Relaxed structures from a DFT study of In on Al's site near the interface of amorphous Al2O3 on amorphous InGaZn4O7

They can include metastable forms and reference structures, such as a clean host or a free molecule. Learned potentials proposed many of the starting structures, and made any amorphous part.

A periodic cell (Al51Ga11In12O155Zn44), relaxed in r2SCAN:
273
Lattice="11 0 0 0 11 0 0 0 25.5228" pbc="T T T"
Zn 3.512 4.419 0.007
Zn 0.513 1.375 0.197
O 5.49 3.971 0.171
O 8.471 7.731 0.17
Al 10.665 4.57 0.337
Zn 2.208 7.058 0.391
Zn 4.985 8.636 0.36
Ga 6.552 0.497 0.52
Zn 10.428 7.803 0.581
O 6.924 9.734 0.604
In 7.497 5.798 0.664
O 3.11 8.902 0.702
Zn 8.553 2.297 1.42
O 2.95 5.626 1.405
O 5.941 7.202 1.419
O 3.897 1.867 1.656
O 10.37 1.56 1.812
O 6.798 1.367 2.122
O 7.718 3.973 2.073
O 10.831 4.441 2.131
In 7.682 8.436 2.122
O 0.852 7.557 2.177
In 5.651 3.208 2.263
Zn 4.406 6.52 2.381
O 8.639 6.58 2.546
Zn 2.342 8.917 2.537
Zn 1.344 5.662 2.582
Zn 10.66 10.852 2.687
O 9.505 9.33 2.949
Ga 3.022 0.965 3.027
O 1.63 10.688 3.014
Zn 0.293 2.752 3.176
O 4.82 4.883 3.326
In 8.925 4.815 3.633
Zn 10.481 7.696 3.594
O 3.752 7.937 3.604
O 6.925 9.597 3.652
O 4.353 -0.001 3.833
O 2.134 2.426 3.809
Zn 6.267 0.638 3.868
O 5.461 2.53 4.375
Zn 5.245 8.944 4.426
O 1.938 5.459 4.463
Ga 8.627 10.025 4.588
O 10.26 0.181 4.737
O 10.184 3.369 4.718
In 3.409 3.832 4.691
Zn 5.732 5.731 4.823
O 0.901 8.408 4.92
O 9.937 6.309 5.042
Zn 1.034 10.367 5.043
Zn 2.58 7.321 5.067
O 7.655 0.454 5.345
O 7.555 5.006 5.281
O 6.34 7.373 5.549
Zn 4.243 0.472 5.726
In 0.367 4.824 5.761
O 8.909 8.655 5.796
Zn 9.426 1.57 5.9
Ga 8.118 6.87 5.907
O 4.646 4.655 6.11
O 2.378 0.175 6.193
In 6.441 3.228 6.182
O 5.093 9.748 6.193
In 10.73 7.963 6.649
O 1.828 3.557 6.662
O 3.252 7.713 6.84
Zn 6.648 10.807 6.906
O 5.37 1.454 7.012
Zn 1.523 1.63 7.029
O 8.205 2.46 7.147
Zn 5.312 8.136 7.219
O 0.577 6.146 7.448
Zn 2.746 9.569 7.442
O 10.707 1.454 7.596
O 8.754 6.91 7.732
O 0.769 9.363 7.698
Zn 4.708 5.128 7.986
O 6.275 4.041 8.219
Zn 2.333 6.802 8.252
Zn 9.732 2.862 8.537
Ga 2.005 3.821 8.521
O 5.639 6.771 8.523
O 6.796 9.682 8.462
Zn 4.257 1.158 8.57
Zn 0.054 10.844 8.674
Zn 7.033 2.349 8.792
Zn 7.343 5.628 8.835
O 2.589 2.103 8.892
O 3.857 10.277 8.897
Zn 10.294 5.716 8.984
O 3.14 5.115 9.126
In 8.364 8.528 9.142
O 8.832 4.473 9.338
O 0.437 3.974 9.444
O 9.535 10.141 9.76
O 5.716 1.399 9.919
O 2.447 7.672 9.922
O 8.611 2.043 10.084
Zn 5.752 10.256 10.103
O 10.487 7.135 10.291
O 1.194 10.971 10.282
O 7.575 7.094 10.429
Zn 5.562 7.29 10.379
In 2.884 9.602 10.672
Ga 8.612 0.398 10.886
In 2.178 1.697 10.984
Ga 8.471 3.673 11.107
Ga 1.125 7.255 11.1
Zn 3.502 5.125 11.201
O 4.821 8.856 11.237
O 6.65 3.898 11.343
Ga 5.446 2.48 11.373
Zn 0.446 4.361 11.401
Zn 10.821 9.973 11.422
O 7.196 10.435 11.42
O 3.744 3.196 11.531
Zn 9.025 6.97 11.746
O 3.542 0.313 11.785
O 9.644 4.926 11.846
O 4.99 6.139 11.926
O 1.729 5.738 12.061
O 1.239 8.821 12.073
O 0.762 2.626 12.217
O 9.84 0.416 12.254
O 9.457 8.655 12.7
Zn 6.523 5.31 12.756
O 8.489 2.613 12.887
Zn 4.805 7.843 12.958
Zn 7.801 9.599 13.038
O 5.655 1.635 13.124
Ga 10.219 1.971 13.216
Al 4.162 0.518 13.391
O 8.05 6.25 13.609
Zn 0.089 8.628 13.729
Zn 9.706 5.284 13.791
O 3.037 7.509 13.797
Zn 4.327 3.241 13.996
Al 2.032 6.045 14.005
Ga 7.14 2.413 14.105
Zn 1.61 2.656 14.144
O 6.403 8.346 14.094
O 2.732 4.386 14.209
O 0.251 6.694 14.213
O 3.205 1.61 14.28
O 6.23 4.074 14.305
O 4.295 9.971 14.302
O 10.526 3.713 14.403
O 0.204 1.263 14.587
O 7.275 10.663 14.623
Al 2.945 8.884 14.876
O 1.343 9.669 14.934
Al 7.629 7.337 14.968
Al 5.848 9.772 15.248
Al 0.424 10.998 15.704
O 7.826 1.902 15.773
O 9.106 7.794 15.904
Al 8.186 0.194 16.004
Al 5.935 4.788 16.001
O 4.365 5.632 15.962
O 1.829 5.951 15.95
Al 0.215 6.699 16.037
O 9.768 10.401 16.027
O 4.586 3.211 16.064
Al 10.76 3.744 16.123
Al 2.981 4.383 16.113
O 6.807 6.413 16.191
O 1.494 3.208 16.273
O 3.354 8.234 16.447
O 5.341 0.153 16.556
O 10.136 5.403 16.569
O 6.482 8.938 16.688
O 7.437 4.22 16.937
O 0.427 8.2 17.049
Al 9.789 8.94 17.037
Al 4.835 1.793 17.053
O 0.821 0.535 17.344
O 9.861 2.845 17.286
Al 3.601 6.39 17.389
Al 7.924 2.603 17.499
Al 8.579 5.441 17.518
Al 1.642 2.069 17.623
Al 2.134 8.534 17.665
O 7.769 0.034 17.753
Al 6.429 7.475 17.759
O 3.306 1.557 17.936
O 3.091 4.655 17.915
Al 6.109 10.262 17.98
O 6.135 2.405 18.126
O 5.097 6.479 18.396
O 2.684 9.972 18.45
O 7.826 6.689 18.535
O 2.521 7.144 18.576
O 9.656 9.571 18.737
O 1.07 2.962 19.008
O 5.914 8.814 19.024
O 8.594 2.071 19.128
Al 10.131 3.139 19.138
O 9.204 4.691 19.068
Al 3.504 0.336 19.226
O 5.238 0.211 19.346
Al 8.82 0.302 19.276
In 0.903 10.5 19.429
Al 2.537 4.23 19.538
Al 5.788 3.093 19.698
O 6.5 4.697 20.03
O 1.128 5.381 20.003
O 0.771 8.444 20.006
O 3.981 3.101 20.095
Al 8.182 5.69 20.141
Al 5.214 5.91 20.065
O 10.416 0.625 20.232
Al 10.057 8.572 20.18
Al 2.031 7.033 20.284
O 9.28 7.108 20.515
Al 5.034 8.625 20.548
O 2.412 0.381 20.628
O 3.585 5.565 20.603
O 7.765 10.789 20.601
O 3.329 8.293 20.939
Al 6.14 0.361 20.965
O 10.408 3.226 20.971
O 5.96 2.106 21.158
O 5.878 7.147 21.157
Al 0.535 4.52 21.398
O 5.304 9.955 21.638
Al 10.632 1.641 21.706
O 9.668 9.334 21.728
Al 4.3 2.629 21.823
O 2.139 3.858 21.965
O 8.366 5.567 22.02
O 1.79 6.662 22.099
Al 9.004 7.285 22.251
Al 8.437 10.52 22.278
Al 2.268 0.294 22.45
Al 3.257 5.354 22.474
O 3.901 1.121 22.65
O 9.185 1.205 22.592
Al 2.96 8.078 22.721
O 1.058 1.713 22.777
O 4.688 4.09 22.799
O 6.786 0.348 22.955
O 10.763 4.883 22.976
O 7.61 8.016 22.962
O 0.98 10.148 23.024
O 4.197 6.83 23.122
Al 5.959 7.242 23.055
Al 8.934 4.596 23.346
O 10.375 7.508 23.345
O 7.505 3.419 23.401
O 3.32 9.796 23.416
Al 5.017 10.524 23.363
Al 7.806 1.7 23.567
Al 10.526 9.322 23.585
Al 1.631 3.292 23.7
Al 0.8 6.392 23.677
Al 6 4.262 23.99
O 8.877 9.992 23.974
O 2.256 5.104 24.055
O 5.74 8.854 24.105
O 6.534 5.915 24.17
O 1.895 7.862 24.193
Al 7.622 8.893 24.581
O 3.016 2.751 24.687
Al 1.929 9.636 24.803
O 4.989 0.427 25.035
O 0.378 3.171 25.05
O 9.046 4.73 25.133
O 7.905 1.498 25.285
O 0.168 9.424 25.339
O 2.088 0.346 25.444
Al 3.546 1.344 25.517
O 0.335 6.139 25.458

A periodic cell (Al51Ga11In12O155Zn44, charge -1, net moment 1 μB), relaxed in r2SCAN:
273
Lattice="11 0 0 0 11 0 0 0 25.5228" pbc="T T T"
Al 3.599 1.354 0.01
Zn 3.546 4.412 0.069
Zn 0.542 1.348 0.242
O 5.5 3.919 0.172
O 8.525 7.735 0.16
Al 10.655 4.58 0.374
Zn 2.192 6.997 0.412
Zn 5.046 8.626 0.387
Zn 10.467 7.874 0.523
Ga 6.602 0.478 0.551
O 6.979 9.713 0.594
In 7.515 5.792 0.676
O 3.161 8.857 0.774
Zn 8.59 2.283 1.446
O 2.965 5.616 1.448
O 5.968 7.196 1.425
O 3.934 1.848 1.678
O 10.398 1.539 1.838
O 6.845 1.355 2.141
O 7.725 3.958 2.069
O 0.858 7.581 2.112
In 7.72 8.428 2.137
O 10.831 4.463 2.157
In 5.666 3.185 2.293
Zn 4.44 6.508 2.408
O 8.64 6.562 2.531
Zn 1.343 5.673 2.617
Zn 2.348 8.896 2.645
Zn 10.717 10.873 2.808
O 9.531 9.334 2.964
O 1.667 10.682 2.991
Ga 3.042 0.949 3.052
Zn 0.317 2.758 3.185
O 4.851 4.867 3.343
In 8.927 4.801 3.639
Zn 10.499 7.685 3.571
O 3.782 7.912 3.628
O 6.948 9.575 3.67
O 2.154 2.43 3.797
O 4.403 10.968 3.805
Zn 6.317 0.608 3.867
O 5.451 2.489 4.413
Zn 5.236 8.977 4.449
O 1.938 5.462 4.475
Ga 8.65 10.008 4.618
O 10.18 3.345 4.718
In 3.408 3.835 4.716
O 10.286 0.154 4.794
Zn 5.734 5.763 4.842
O 0.94 8.388 4.859
O 9.94 6.316 5.026
Zn 2.607 7.288 5.094
O 7.557 5.015 5.28
Zn 1.017 10.332 5.274
O 7.674 0.44 5.36
O 6.364 7.399 5.57
Zn 4.334 0.6 5.67
In 0.358 4.814 5.777
O 8.929 8.655 5.842
Zn 9.45 1.599 5.894
Ga 8.141 6.864 5.916
O 4.666 4.673 6.115
O 2.484 0.282 6.154
In 6.466 3.255 6.185
O 5.039 9.786 6.22
In 10.776 7.966 6.622
O 1.879 3.591 6.662
O 3.3 7.724 6.837
Zn 6.651 10.806 6.915
Zn 1.552 1.669 7.013
O 5.435 1.474 7.059
O 8.223 2.478 7.141
Zn 5.389 8.155 7.238
Zn 2.925 9.631 7.349
O 0.602 6.184 7.444
O 0.831 9.544 7.421
O 10.74 1.496 7.583
O 8.746 6.868 7.741
Zn 4.708 5.128 7.993
O 6.273 4.04 8.231
Zn 2.38 6.806 8.229
O 6.775 9.614 8.426
Zn 9.732 2.887 8.518
Ga 2.012 3.847 8.525
O 5.625 6.767 8.543
Zn 4.262 1.197 8.574
Zn 0.087 10.855 8.622
Zn 7.021 2.336 8.773
Zn 7.33 5.627 8.843
O 2.601 2.134 8.914
Zn 10.275 5.729 8.941
O 3.887 10.312 8.922
In 8.375 8.505 9.134
O 3.148 5.132 9.153
O 8.825 4.479 9.347
O 0.433 4.011 9.422
O 9.554 10.14 9.684
O 5.718 1.398 9.936
O 2.393 7.728 9.865
O 8.598 2.045 10.061
Zn 5.725 10.236 10.068
O 10.458 7.149 10.258
O 1.19 10.976 10.252
O 7.556 7.09 10.433
Zn 5.553 7.291 10.394
In 2.871 9.617 10.669
Ga 8.596 0.377 10.806
In 2.165 1.708 10.982
Ga 8.456 3.682 11.091
Ga 1.104 7.263 11.056
Zn 3.495 5.123 11.211
O 4.792 8.852 11.247
O 6.637 3.909 11.344
O 7.208 10.372 11.342
Ga 5.445 2.483 11.379
Zn 0.433 4.399 11.371
Zn 10.813 9.983 11.389
O 3.746 3.202 11.573
Zn 9.007 6.958 11.734
O 3.502 0.318 11.807
O 9.63 4.938 11.844
O 4.97 6.145 11.943
O 1.721 5.769 12.05
O 1.215 8.816 12.041
O 9.803 0.417 12.187
O 0.74 2.661 12.174
O 9.421 8.651 12.666
Zn 6.509 5.315 12.754
O 8.47 2.634 12.876
Zn 4.773 7.849 12.968
Zn 7.769 9.6 13.013
O 5.653 1.622 13.12
Ga 10.194 1.976 13.133
Al 4.141 0.536 13.404
O 8.03 6.243 13.61
Zn 0.046 8.593 13.682
Zn 9.687 5.28 13.788
O 3.029 7.522 13.838
Zn 4.304 3.273 13.973
Al 2.016 6.067 14.005
Ga 7.122 2.423 14.1
Zn 1.578 2.674 14.138
O 6.375 8.344 14.093
O 2.709 4.414 14.214
O 0.236 6.676 14.224
O 3.201 1.653 14.283
O 6.197 4.076 14.302
O 4.258 9.986 14.315
O 0.199 1.248 14.445
O 10.524 3.725 14.403
O 7.235 10.659 14.601
O 1.278 9.633 14.83
Al 2.894 8.911 14.895
Al 7.6 7.328 14.963
Al 5.816 9.771 15.244
Al 0.39 10.988 15.567
O 7.799 1.902 15.764
O 9.073 7.804 15.875
Al 8.149 0.195 15.979
Al 5.902 4.786 16.01
O 4.34 5.666 15.968
O 1.836 5.999 15.98
Al 0.203 6.715 16.049
O 9.728 10.416 15.956
O 4.588 3.236 16.093
Al 10.76 3.76 16.12
Al 2.971 4.398 16.114
O 6.779 6.403 16.185
O 1.49 3.227 16.259
O 5.33 0.164 16.549
O 3.253 8.363 16.519
O 10.134 5.414 16.601
O 6.421 8.927 16.693
O 7.414 4.191 16.943
O 0.381 8.215 17.046
Al 9.765 8.971 16.981
O 0.907 0.495 17.1
Al 4.833 1.798 17.064
O 9.847 2.855 17.262
Al 3.514 6.451 17.364
Al 1.61 1.978 17.539
Al 7.932 2.565 17.512
Al 8.566 5.391 17.534
O 7.746 0.041 17.73
Al 6.398 7.457 17.757
Al 2.018 8.636 17.756
O 3.297 1.564 17.931
O 3.066 4.69 17.907
Al 6.087 10.262 17.977
O 6.137 2.387 18.167
O 5.028 6.512 18.395
O 7.762 6.611 18.532
O 2.459 7.184 18.595
O 9.515 9.476 18.681
O 2.461 10.004 18.727
O 1.074 2.908 18.938
O 5.899 8.817 19.044
O 8.685 1.978 19.114
Al 10.163 3.086 19.119
O 9.168 4.614 19.092
O 5.165 0.189 19.328
Al 8.9 0.208 19.255
Al 3.414 0.39 19.255
Al 2.489 4.143 19.455
Al 5.725 3.086 19.717
O 1.129 5.259 20.035
O 3.931 3.112 20.1
O 6.435 4.691 20.059
Al 5.167 5.933 20.055
O 0.617 8.147 20.061
Al 9.911 8.461 20.056
Al 8.123 5.602 20.153
O 10.523 0.459 20.266
Al 2.015 6.896 20.298
In 1.131 10.095 20.396
O 9.142 7.034 20.496
O 3.549 5.593 20.622
Al 4.977 8.653 20.552
O 7.745 10.796 20.57
O 2.58 0.541 20.819
Al 6.109 0.35 20.914
O 10.472 3.117 20.96
O 3.232 8.351 20.971
O 5.878 2.078 21.164
O 5.809 7.17 21.168
Al 0.574 4.398 21.438
O 9.589 9.24 21.637
Al 10.669 1.537 21.712
O 5.248 9.986 21.653
Al 4.218 2.634 21.854
O 2.188 3.776 22.049
O 8.372 5.5 22.048
O 1.799 6.609 22.132
Al 8.989 7.245 22.234
Al 8.424 10.491 22.231
Al 3.267 5.34 22.51
Al 2.339 0.374 22.638
O 9.19 1.163 22.574
O 0.936 10.121 22.564
O 4.693 4.097 22.806
Al 2.939 8.067 22.75
O 3.954 1.18 22.856
O 1.035 1.682 22.911
O 6.803 0.311 22.973
O 10.79 4.8 22.995
O 7.604 7.962 22.981
O 4.184 6.839 23.145
Al 5.945 7.231 23.071
O 10.405 7.481 23.282
O 7.512 3.371 23.421
Al 8.948 4.538 23.366
Al 5.042 10.542 23.4
Al 10.581 9.296 23.458
O 3.264 9.826 23.482
Al 7.834 1.652 23.584
Al 0.803 6.356 23.682
Al 1.616 3.303 23.792
O 8.931 9.943 23.906
Al 6.008 4.233 24
O 2.262 5.107 24.1
O 5.738 8.858 24.102
O 6.51 5.896 24.189
O 1.904 7.861 24.22
Al 7.664 8.879 24.566
O 2.996 2.769 24.774
Al 2.075 9.568 24.993
O 5.026 0.385 25.099
O 0.375 3.169 25.127
O 9.049 4.718 25.14
O 0.254 9.49 25.171
O 7.964 1.455 25.3
O 2.138 0.341 25.39
O 0.314 6.145 25.445

A periodic cell (Al51Ga11In12O155Zn44), relaxed in r2SCAN:
273
Lattice="11 0 0 0 11 0 0 0 25.5228" pbc="T T T"
Al 3.602 1.354 0.029
Zn 3.554 4.414 0.07
Zn 0.545 1.348 0.236
O 5.512 3.926 0.191
O 8.528 7.735 0.173
Al 10.66 4.584 0.385
Zn 2.216 6.982 0.392
Zn 5.053 8.63 0.387
Zn 10.478 7.879 0.512
Ga 6.611 0.482 0.555
O 6.981 9.716 0.6
In 7.521 5.801 0.672
O 3.168 8.845 0.784
Zn 8.597 2.292 1.443
O 5.98 7.194 1.438
O 2.969 5.615 1.458
O 3.94 1.855 1.699
O 10.407 1.552 1.853
O 7.743 3.97 2.085
O 0.854 7.588 2.127
In 7.724 8.436 2.134
O 6.854 1.361 2.15
O 10.833 4.471 2.173
In 5.68 3.19 2.29
Zn 4.441 6.517 2.406
Zn 1.344 5.693 2.611
O 8.669 6.587 2.567
Zn 2.344 8.895 2.636
Zn 10.717 10.878 2.804
O 9.527 9.352 2.958
O 1.665 10.68 3.025
Ga 3.042 0.949 3.06
Zn 0.323 2.765 3.189
O 4.854 4.873 3.34
Zn 10.473 7.684 3.566
O 3.779 7.913 3.634
In 8.937 4.811 3.65
O 6.94 9.578 3.664
O 2.156 2.431 3.813
O 4.394 10.978 3.831
Zn 6.3 0.617 3.874
O 5.465 2.509 4.402
O 1.948 5.458 4.47
Zn 5.249 8.956 4.453
Ga 8.638 10.013 4.606
O 10.195 3.356 4.73
In 3.421 3.835 4.696
O 10.277 0.159 4.796
Zn 5.732 5.75 4.846
O 0.916 8.37 4.873
O 9.95 6.292 5.049
Zn 2.597 7.299 5.092
O 7.558 5.012 5.286
Zn 0.999 10.313 5.26
O 7.666 0.438 5.362
O 6.35 7.383 5.578
Zn 4.303 0.536 5.706
In 0.375 4.816 5.769
O 8.923 8.632 5.793
Zn 9.44 1.578 5.914
Ga 8.125 6.859 5.922
O 4.65 4.662 6.115
O 2.45 0.245 6.179
In 6.455 3.24 6.189
O 5.063 9.763 6.217
In 10.743 7.939 6.629
O 1.852 3.579 6.665
O 3.275 7.725 6.842
Zn 6.651 10.799 6.921
O 5.41 1.461 7.047
Zn 1.543 1.652 7.03
O 8.213 2.471 7.143
Zn 5.369 8.156 7.255
O 0.591 6.158 7.443
O 0.78 9.515 7.442
Zn 2.848 9.603 7.401
O 10.726 1.489 7.59
O 8.764 6.899 7.738
Zn 4.7 5.119 7.995
O 6.266 4.037 8.222
Zn 2.367 6.788 8.231
O 6.774 9.61 8.433
Zn 9.726 2.873 8.538
Ga 2.001 3.834 8.529
O 5.619 6.758 8.542
Zn 4.256 1.181 8.583
Zn 0.07 10.849 8.637
Zn 7.016 2.342 8.786
O 2.586 2.117 8.895
Zn 7.32 5.622 8.86
O 3.869 10.297 8.919
Zn 10.266 5.722 8.96
O 3.135 5.125 9.14
In 8.366 8.508 9.173
O 8.815 4.472 9.339
O 0.419 4.002 9.418
O 9.542 10.144 9.691
O 5.714 1.39 9.933
O 2.369 7.731 9.853
O 8.587 2.043 10.066
Zn 5.717 10.229 10.078
O 10.441 7.155 10.254
O 1.185 10.971 10.252
O 7.547 7.07 10.433
Zn 5.541 7.277 10.398
In 2.864 9.607 10.684
Ga 8.586 0.377 10.822
In 2.161 1.698 10.984
Ga 8.445 3.676 11.102
Ga 1.089 7.264 11.055
Zn 3.483 5.114 11.227
O 4.786 8.841 11.244
O 6.623 3.909 11.333
O 7.207 10.351 11.34
Ga 5.432 2.48 11.379
Zn 0.427 4.391 11.378
Zn 10.807 9.989 11.408
O 3.727 3.19 11.52
Zn 8.996 6.952 11.75
O 3.508 0.312 11.8
O 9.624 4.935 11.838
O 4.962 6.138 11.943
O 1.711 5.766 12.035
O 1.211 8.815 12.04
O 9.797 0.424 12.192
O 0.736 2.656 12.169
O 9.421 8.654 12.655
Zn 6.497 5.306 12.762
O 8.461 2.633 12.871
Zn 4.773 7.843 12.978
Zn 7.765 9.595 13.024
O 5.65 1.623 13.113
Ga 10.191 1.983 13.146
Al 4.143 0.527 13.402
O 8.027 6.241 13.604
Zn 0.039 8.588 13.688
Zn 9.681 5.272 13.791
O 3.023 7.517 13.832
Zn 4.313 3.26 14.019
Al 2.01 6.061 14.011
Ga 7.12 2.417 14.105
Zn 1.582 2.667 14.142
O 6.377 8.34 14.095
O 2.713 4.408 14.204
O 0.224 6.668 14.209
O 3.202 1.646 14.275
O 6.198 4.072 14.309
O 4.258 9.977 14.314
O 0.207 1.237 14.438
O 10.512 3.708 14.399
O 7.23 10.661 14.601
O 1.275 9.624 14.83
Al 2.892 8.902 14.898
Al 7.603 7.323 14.967
Al 5.815 9.769 15.252
Al 0.389 10.981 15.568
O 7.801 1.9 15.764
O 9.09 7.795 15.866
Al 8.149 0.192 15.982
Al 5.902 4.785 16.023
O 4.337 5.665 15.971
O 1.817 5.99 15.962
Al 0.184 6.714 16.04
O 9.726 10.409 15.954
O 4.587 3.234 16.103
Al 10.754 3.751 16.119
Al 2.958 4.408 16.116
O 6.782 6.399 16.189
O 1.487 3.224 16.255
O 3.255 8.352 16.52
O 5.329 0.159 16.552
O 10.126 5.404 16.592
O 6.437 8.925 16.696
O 7.411 4.184 16.953
O 0.382 8.207 17.048
Al 9.767 8.966 16.985
O 0.907 0.491 17.099
Al 4.835 1.794 17.075
O 9.846 2.846 17.265
Al 3.53 6.452 17.378
Al 1.609 1.973 17.537
Al 7.932 2.556 17.52
Al 8.569 5.381 17.54
O 7.748 0.047 17.734
Al 6.408 7.456 17.764
Al 2.018 8.628 17.758
O 3.295 1.563 17.934
O 3.06 4.696 17.906
Al 6.092 10.259 17.981
O 6.137 2.384 18.177
O 5.042 6.503 18.402
O 7.774 6.61 18.534
O 2.469 7.183 18.602
O 9.515 9.473 18.685
O 2.46 10 18.727
O 1.075 2.906 18.937
O 5.901 8.814 19.048
O 8.688 1.977 19.125
Al 10.166 3.081 19.125
O 9.176 4.611 19.098
O 5.165 0.185 19.329
Al 8.902 0.207 19.261
Al 3.413 0.385 19.255
Al 2.487 4.138 19.45
Al 5.728 3.089 19.725
O 1.139 5.254 20.045
O 3.932 3.12 20.105
O 6.443 4.692 20.071
Al 5.175 5.934 20.067
O 0.62 8.142 20.068
Al 9.913 8.457 20.06
Al 8.131 5.597 20.159
O 10.525 0.453 20.275
Al 2.021 6.893 20.305
In 1.134 10.091 20.395
O 9.146 7.03 20.505
O 3.557 5.6 20.637
Al 4.979 8.658 20.559
O 7.746 10.796 20.578
O 2.582 0.542 20.82
Al 6.107 0.352 20.91
O 10.483 3.113 20.969
O 3.233 8.357 20.981
O 5.875 2.078 21.171
O 5.812 7.176 21.18
Al 0.584 4.393 21.447
O 9.589 9.234 21.646
Al 10.674 1.532 21.72
O 5.25 9.992 21.661
Al 4.215 2.639 21.86
O 2.197 3.773 22.067
O 8.379 5.499 22.061
O 1.802 6.609 22.142
Al 8.992 7.247 22.241
Al 8.425 10.492 22.237
Al 3.273 5.344 22.518
Al 2.344 0.373 22.633
O 9.195 1.162 22.583
O 0.942 10.119 22.567
O 4.696 4.097 22.822
Al 2.941 8.072 22.756
O 3.953 1.185 22.867
O 1.038 1.677 22.93
O 6.808 0.312 22.992
O 10.801 4.794 23.01
O 7.608 7.957 22.994
Al 5.946 7.234 23.078
O 4.185 6.845 23.16
O 10.406 7.479 23.298
O 7.519 3.372 23.438
Al 8.958 4.536 23.374
Al 5.046 10.553 23.406
Al 10.585 9.298 23.458
O 3.266 9.835 23.499
Al 7.84 1.652 23.591
Al 0.804 6.356 23.686
Al 1.62 3.303 23.804
O 8.936 9.943 23.915
Al 6.015 4.234 24.008
O 2.27 5.112 24.116
O 5.742 8.863 24.11
O 6.508 5.899 24.205
O 1.902 7.867 24.227
Al 7.668 8.882 24.569
O 2.993 2.767 24.796
Al 2.08 9.571 25.002
O 5.031 0.392 25.115
O 0.377 3.17 25.145
O 9.054 4.721 25.154
O 0.257 9.5 25.178
O 7.977 1.457 25.311
O 2.145 0.335 25.448
O 0.322 6.147 25.459
